Calculated properties

Task: estimate the PBEsol result for a sheet of gallium selenide (GaSe) (+0.8% equibiaxial in-plane strain).
Answer: mean nearest-neighbour distance 2.460 Å, geometric thickness (center to center of the outermost atoms) 4.782 Å, shortest Se–neighbor distance in the first coordination shell 2.477 Å and maximum distance from Se to its first-shell neighbors 2.477 Å

Q: What does GFN1-xTB (tight binding) give for Si8C7Ge [P3m1]?
A: The electronic density of states near the Fermi level (within about 0.4 eV) is 0.149 states/eV per atom.